DFT results

BeSi₄O₉ [C2] by derived from a search for surface states (r2SCAN) (remark: may differ on a face or cut of like energy) -> surface band gap as a percentage of the bulk gap at the semi-local level 89 %
AlCuTeS [I2₁2₁2₁] by derived from a search for surface states (r2SCAN) -> surface band gap as a percentage of the bulk gap at the semi-local level 100 %